Computed values

## P42/nmc tetragonal ZrO2 containing 6.25% tin on the metal sites, epitaxial constraint: polar phase (111), biaxial strain 0%, orientation of lowest energy for this phase, 1 SQS, Zr30Sn2O64
r2SCAN+rVV10 results
remark: this method missed its lab check
energy relative to the polar Pca21 film: 26.1 meV per formula unit

## polar orthorhombic (Pca21) HfO2 with In on 6.25% of the cation sites and compensating vacancies on 1.56% of the O sites, clamped to the polar phase's (001) plane at 0% biaxial strain, in its own lowest orientation, one quasi-random Hf30In2O63 cell
HSE06 on r2SCAN+rVV10 geometries results
remark: not checked against measurements
energy relative to the polar Pca21 film: 0.0 meV per formula unit

## polar orthorhombic (Pca21) Hf0.5Zr0.5O2 with Lu on 6.25% of the cation sites and compensating vacancies on 1.56% of the O sites, clamped to the polar phase's (111) plane at 0% biaxial strain, in its own lowest orientation, one quasi-random Hf15Zr15Lu2O63 cell
HSE06 on r2SCAN+rVV10 geometries results
remark: not checked against measurements
energy relative to the polar Pca21 film: 0.0 meV per formula unit

## tetragonal (P42/nmc) ZrO2:Zn with Zn at a cation-site fraction of 3.12% and compensating V_O at an O-site fraction of 1.56%, epitaxial constraint: polar phase (001), biaxial strain -2%, orientation of lowest energy for this phase, 1 SQS, Zr31ZnO63
LDA results
remark: the same calculation in r2SCAN+rVV10 missed its lab check
energy relative to the polar Pca21 film: -14.7 meV per formula unit

## polar orthorhombic (Pca21) Hf0.5Zr0.5O2 with Al on 6.25% of the cation sites and Ta on 6.25% of the cation sites, epitaxial constraint: polar phase (001), biaxial strain 0%, orientation of lowest energy for this phase, 1 SQS, Hf14Zr14Al2Ta2O64
r2SCAN+rVV10 results
remark: not checked against measurements
energy relative to the polar Pca21 film: 0.0 meV per formula unit

## monoclinic ZrO2, space group P21/c, doped with lanthanum (6.25% of cation sites) and containing 1.56% compensating oxygen vacancies, epitaxial constraint: polar phase (001), biaxial strain -3%, orientation of lowest energy for this phase, 1 SQS, Zr30La2O63
r2SCAN+rVV10 results
remark: not checked against measurements
energy relative to the polar Pca21 film: -0.2 meV per formula unit

## tetragonal (P42/nmc) HfO2:Y with Y at a cation-site fraction of 12.5% and compensating V_O at an O-site fraction of 3.12%, epitaxial constraint: polar phase (001), biaxial strain 0%, orientation of lowest energy for this phase, 1 SQS, Hf28Y4O62
LDA results
remark: the same calculation in r2SCAN+rVV10 missed its lab check; the tetragonal cell is distorted, and is tetragonal only on average
energy relative to the polar Pca21 film: -0.9 meV per formula unit

## monoclinic (P21/c) Hf0.5Zr0.5O2 with Er on 6.25% of the cation sites and compensating vacancies on 1.56% of the O sites, clamped to the polar phase's (001) plane at +2% biaxial strain, in its own lowest orientation, one quasi-random Hf15Zr15Er2O63 cell
HSE06 on r2SCAN+rVV10 geometries results
remark: not checked against measurements
energy relative to the polar Pca21 film: -88.6 meV per formula unit

## Be-substituted Pbca HfO2 (antipolar orthorhombic), Be/(all cations) = 3.12%, compensating O vacancy site fraction = 1.56%, epitaxial constraint: polar phase (111), biaxial strain 0%, orientation of lowest energy for this phase, 1 SQS, Hf31BeO63
r2SCAN results
remark: not checked against measurements
energy relative to the polar Pca21 film: -6.9 meV per formula unit

## Sc-substituted polar orthorhombic HfO2 with Sc on 6.25% of cation sites and 1.56% of the O sites vacant to compensate it, epitaxial constraint: polar phase (111), biaxial strain +1%, orientation of lowest energy for this phase, 1 SQS, Hf30Sc2O63
HSE06 on r2SCAN+rVV10 geometries results
remark: not checked against measurements
energy relative to the polar Pca21 film: 0.0 meV per formula unit

## tetragonal (P42/nmc) HfO2:Al with Al at a cation-site fraction of 12.5% and compensating V_O at an O-site fraction of 3.12%, epitaxial constraint: polar phase (111), biaxial strain -2%, orientation of lowest energy for this phase, 1 SQS, Hf28Al4O62
HSE06 on r2SCAN+rVV10 geometries results
remark: the same calculation in r2SCAN+rVV10 missed its lab check; a more distorted form of the stress-free polar phase is lower; the tetragonal cell is distorted, and is tetragonal only on average
energy relative to the polar Pca21 film: -84.1 meV per formula unit

## t-phase HfO2 (space group P42/nmc) with 6.25 cation% Al and 6.25 cation% Ta, epitaxial constraint: polar phase (001), biaxial strain 0%, orientation of lowest energy for this phase, 1 SQS, Hf28Al2Ta2O64
HSE06 on r2SCAN+rVV10 geometries results
remark: the same calculation in r2SCAN+rVV10 missed its lab check; the tetragonal cell is distorted, and is tetragonal only on average
energy relative to the polar Pca21 film: 22.4 meV per formula unit

## Y-substituted Pbca Hf0.5Zr0.5O2 (antipolar orthorhombic), Y/(all cations) = 12.5%, compensating O vacancy site fraction = 3.12%, epitaxial constraint: polar phase (001), biaxial strain +2%, orientation of lowest energy for this phase, 1 SQS, Hf14Zr14Y4O62
LDA results
remark: not checked against measurements
energy relative to the polar Pca21 film: -17.0 meV per formula unit

## polar orthorhombic (Pca21) ZrO2 with Ga on 6.25% of the cation sites and compensating vacancies on 1.56% of the O sites, clamped to the polar phase's (001) plane at -1% biaxial strain, in its own lowest orientation, one quasi-random Zr30Ga2O63 cell
HSE06 on r2SCAN+rVV10 geometries results
remark: not checked against measurements
energy relative to the polar Pca21 film: 0.0 meV per formula unit

## tetragonal (P42/nmc) Hf0.5Zr0.5O2:Mg with Mg at a cation-site fraction of 6.25% and compensating V_O at an O-site fraction of 3.12%, epitaxial constraint: polar phase (111), biaxial strain -2%, orientation of lowest energy for this phase, 1 SQS, Hf15Zr15Mg2O62
r2SCAN+rVV10 results
remark: this method missed its lab check; the tetragonal cell is distorted, and is tetragonal only on average
energy relative to the polar Pca21 film: -14.7 meV per formula unit

## N-doped antipolar Pbca ZrO2 (3.12% of anion sites) with charge-compensating vacancies on 1.56% of the O sites, Zr32O61N2 supercell in its lowest-energy orientation, clamped to the -2% biaxially strained (001) plane of the polar phase
PBEsol results
remark: not checked against measurements
energy relative to the polar Pca21 film: -38.9 meV per formula unit

## tetragonal (P42/nmc) Hf0.5Zr0.5O2:Sc with Sc at a cation-site fraction of 12.5% and compensating V_O at an O-site fraction of 3.12%, epitaxial constraint: polar phase (001), biaxial strain -2%, orientation of lowest energy for this phase, 1 SQS, Hf14Zr14Sc4O62
HSE06 on r2SCAN+rVV10 geometries results
remark: the same calculation in r2SCAN+rVV10 missed its lab check; the polar phase is strongly distorted
energy relative to the polar Pca21 film: -7.0 meV per formula unit

## o-ZrO2 (Pca2₁, polar) with 3.12% of O sites vacant and uncompensated, Zr32O62 supercell in its lowest-energy orientation, clamped to the -2% biaxially strained (111) plane of the polar phase
r2SCAN+rVV10 results
remark: not checked against measurements
energy relative to the polar Pca21 film: 0.0 meV per formula unit

## Hf0.5Zr0.5O2:Ce (Pca2₁, Ce on 12.5% of cation sites), epitaxial constraint: polar phase (111), biaxial strain 0%, orientation of lowest energy for this phase, 1 SQS, Hf14Zr14Ce4O64
PBEsol results
remark: not checked against measurements
energy relative to the polar Pca21 film: 0.0 meV per formula unit

## La-substituted Pbca HfO2 (antipolar orthorhombic), La/(all cations) = 6.25%, compensating O vacancy site fraction = 1.56%, epitaxial constraint: polar phase (001), biaxial strain +2%, orientation of lowest energy for this phase, 1 SQS, Hf30La2O63
r2SCAN+rVV10 results
remark: not checked against measurements
energy relative to the polar Pca21 film: -20.9 meV per formula unit

## Al-substituted Pbca Hf0.5Zr0.5O2 (antipolar orthorhombic), Al/(all cations) = 12.5%, compensating O vacancy site fraction = 3.12%, epitaxial constraint: polar phase (001), biaxial strain 0%, orientation of lowest energy for this phase, 1 SQS, Hf14Zr14Al4O62
HSE06 on r2SCAN+rVV10 geometries results
remark: not checked against measurements; a more distorted form of the stress-free polar phase is lower
energy relative to the polar Pca21 film: 7.4 meV per formula unit

## monoclinic ZrO2, space group P21/c, doped with erbium (6.25% of cation sites) and containing 1.56% compensating oxygen vacancies, epitaxial constraint: polar phase (001), biaxial strain +2%, orientation of lowest energy for this phase, 1 SQS, Zr30Er2O63
LDA results
remark: not checked against measurements
energy relative to the polar Pca21 film: -63.2 meV per formula unit

## tetragonal (P42/nmc) HfO2:Ba with Ba at a cation-site fraction of 6.25% and compensating V_O at an O-site fraction of 3.12%, epitaxial constraint: polar phase (001), biaxial strain +2%, orientation of lowest energy for this phase, 1 SQS, Hf30Ba2O62
PBEsol results
remark: the same calculation in r2SCAN+rVV10 missed its lab check; the tetragonal cell is distorted, and is tetragonal only on average
energy relative to the polar Pca21 film: 3.7 meV per formula unit

## tetragonal (P42/nmc) ZrO2:In with In at a cation-site fraction of 6.25% and compensating V_O at an O-site fraction of 1.56%, epitaxial constraint: polar phase (001), biaxial strain 0%, orientation of lowest energy for this phase, 1 SQS, Zr30In2O63
PBEsol results
remark: the same calculation in r2SCAN+rVV10 missed its lab check
energy relative to the polar Pca21 film: 19.7 meV per formula unit

## monoclinic Hf0.5Zr0.5O2, space group P21/c, doped with calcium (6.25% of cation sites) and containing 3.12% compensating oxygen vacancies, epitaxial constraint: polar phase (001), biaxial strain -2%, orientation of lowest energy for this phase, 1 SQS, Hf15Zr15Ca2O62
r2SCAN+rVV10 results
remark: not checked against measurements
energy relative to the polar Pca21 film: -11.7 meV per formula unit

## antipolar o-HfO2 (Pbca) with Ce substituted at 6.25% of the cation sites, epitaxial constraint: polar phase (001), biaxial strain +1%, orientation of lowest energy for this phase, 1 SQS, Hf30Ce2O64
PBEsol results
remark: not checked against measurements
energy relative to the polar Pca21 film: -14.0 meV per formula unit

## sub-stoichiometric tetragonal ZrO2 (P42/nmc) with 1.56% uncompensated vacancies on O sites, Zr32O63 supercell in its lowest-energy orientation, clamped to the -2% biaxially strained (111) plane of the polar phase
r2SCAN results
remark: the same calculation in r2SCAN+rVV10 missed its lab check
energy relative to the polar Pca21 film: 6.8 meV per formula unit

## antipolar orthorhombic (Pbca) HfO2 with Sc on 12.5% of the cation sites and compensating vacancies on 3.12% of the O sites, clamped to the polar phase's (111) plane at +2% biaxial strain, in its own lowest orientation, one quasi-random Hf28Sc4O62 cell
HSE06 on r2SCAN+rVV10 geometries results
remark: not checked against measurements
energy relative to the polar Pca21 film: -2.5 meV per formula unit

## tetragonal (P42/nmc) ZrO2:Sr with Sr at a cation-site fraction of 6.25% and compensating V_O at an O-site fraction of 3.12%, epitaxial constraint: polar phase (001), biaxial strain 0%, orientation of lowest energy for this phase, 1 SQS, Zr30Sr2O62
PBEsol results
remark: the same calculation in r2SCAN+rVV10 missed its lab check; the tetragonal cell is distorted, and is tetragonal only on average
energy relative to the polar Pca21 film: -2.6 meV per formula unit

## monoclinic HfO2, space group P21/c, with Ti substituted on 12.5% of the cation sublattice, epitaxial constraint: polar phase (111), biaxial strain -2%, orientation of lowest energy for this phase, 1 SQS, Hf28Ti4O64
LDA results
remark: not checked against measurements; the monoclinic phase is strongly distorted
energy relative to the polar Pca21 film: 6.2 meV per formula unit

## monoclinic (P21/c) HfO2 with Sr on 3.12% of the cation sites and compensating vacancies on 1.56% of the O sites, clamped to the polar phase's (001) plane at +2% biaxial strain, in its own lowest orientation, one quasi-random Hf31SrO63 cell
LDA results
remark: not checked against measurements
energy relative to the polar Pca21 film: -66.2 meV per formula unit

## HfO2 with the monoclinic P21/c structure and dual cation substitution by La (6.25%) and Ta (6.25%), epitaxial constraint: polar phase (001), biaxial strain -2%, orientation of lowest energy for this phase, 1 SQS, Hf28La2Ta2O64
HSE06 on r2SCAN+rVV10 geometries results
remark: not checked against measurements
energy relative to the polar Pca21 film: -36.9 meV per formula unit